Crystal & Space group & lab value & Method & Result \\
\hline
V$_3$BrCl$_5$ & P31m, #157 & - & DFT (r2SCAN) & density 3.24 g/cm^3; decomposition energy (negative if stable) 3 meV per atom; atomisation energy per atom 4.07 eV atom⁻¹ \\
BeZrSi & P-6m2, #187 & BeZrSi (filled NiAs type, P63/mmc): density 4.95 g/cm³ (X-ray diffraction) & DFT (r2SCAN) & density 4.88 g/cm^3; decomposition energy (negative if stable) -104 meV per atom; atomisation energy per atom 5.50 eV atom⁻¹; total density of states (TDOS) at E$_F$ 0.10 per eV per atom \\
CoF$_4$ & R-3, #148 & - & r2SCAN+U & density 3.44 g/cm^3; decomposition energy (negative if stable) 25 meV per atom \\
Be$_2$MgO$_3$ & Cmc2$_1$, #36 & - & DFT (r2SCAN) & density 3.06 g/cm^3; decomposition energy (negative if stable) 56 meV per atom; atomisation energy per atom 5.89 eV atom⁻¹ \\
SrThTa2O8 & P2 & - & DFT (r2SCAN) & density 8.28 g/cm^3; atomisation energy per atom 7.34 eV atom⁻¹ \\
orthorhombic perovskite HfSrO$_3$ & Pnma, #62 & density 7.6 g/cm³ (orthorhombic perovskite) & r2SCAN+rVV10 & density 7.71 g/cm^3; decomposition energy (negative if stable) -51 meV per atom; atomisation energy per atom 7.15 eV atom⁻¹ \\
V$_5$MnO$_6$ & C2/m, #12 & - & PBE+U & density 5.27 g/cm^3 \\
Cu5SbS4 & Cmc21 & - & r2SCAN+rVV10 & density 5.41 g/cm^3; decomposition energy (negative if stable) 76 meV per atom; atomisation energy per atom 3.78 eV atom⁻¹ \\
Ir$_3$Re & Pm-3m, #221 & - & DFT (r2SCAN) & density 22.22 g/cm^3; decomposition energy (negative if stable) 101 meV per atom; atomisation energy per atom 7.33 eV atom⁻¹; total density of states (TDOS) at E$_F$ 0.94 per eV per atom \\
CdAs & P42/mnm & CdAs (orthorhombic, Pbca): density 6.63 g/cm³ & DFT (r2SCAN) & density 5.81 g/cm^3; decomposition energy (negative if stable) 13 meV per atom; atomisation energy per atom 2.13 eV atom⁻¹ \\
Al$_4$W & Cm, #8 & density 6.04 g/cm³ (X-ray) & DFT (r2SCAN) & density 6.12 g/cm^3; decomposition energy (negative if stable) 34 meV per atom; atomisation energy per atom 4.62 eV atom⁻¹; total density of states (TDOS) at E$_F$ 0.33 per eV per atom \\
SnSrS$_2$ & Cc, #9 & - & rev-vdW-DF2 & density 4.22 g/cm^3; decomposition energy (negative if stable) 4 meV per atom \\
Ta$_3$HfTe$_6$ & Cm, #8 & - & r2SCAN+rVV10 & density 9.04 g/cm^3; decomposition energy (negative if stable) 77 meV per atom; atomisation energy per atom 5.17 eV atom⁻¹; total density of states (TDOS) at E$_F$ 0.22 per eV per atom \\
rhombohedral BiI3 & R-3 & density 5.8 g/cm³ (hexagonal, 298 K) & r2SCAN+D4 & density 5.54 g/cm^3; decomposition energy (negative if stable) -141 meV per atom \\
NiMnP$_2$ & P2$_1$/m, #11 & - & r2SCAN+rVV10 & density 6.12 g/cm^3; decomposition energy (negative if stable) 31 meV per atom; atomisation energy per atom 4.40 eV atom⁻¹; total density of states (TDOS) at E$_F$ 0.39 per eV per atom \\
CmBO$_3$ & R-3c, #167 & - & r2SCAN+rVV10 & density 7.86 g/cm^3; decomposition energy (negative if stable) 54 meV per atom; atomisation energy per atom 6.98 eV atom⁻¹ \\